{"compound": "PbTi3O7 (lead titanium oxide)", "space_group": "No. 11", "method": "HSE06 hybrid DFT", "HSE06 mean carrier mass ratio ⟨m*⟩_heavier/⟨m*⟩_lighter": 1.76}